Calculated properties

compound; method; remark; result
Pd adatom on freestanding pristine 1H-WSe₂ monolayer, biaxially stretched by 2%; HSE06+rVV10 on r²SCAN+rVV10 geometries; the same calculation in r2SCAN+rVV10 missed its lab check; "binding energy (at its deepest site, against the free atom, positive if bound) 2.02 eV; energy relative to the free atom (at the transition state for passing through) 1.09 eV"
single Y atom on freestanding 1H-NbS₂ monolayer with one S vacancy in the top S layer; RPBE on rev-vdW-DF2 geometries; "the same calculation in r2SCAN+rVV10 missed its lab check; a site away from the opening is lower"; "binding energy (at its deepest site, against the free atom, positive if bound) 5.77 eV; energy relative to an adatom on the pristine sheet (at its deepest site) 0.63 eV"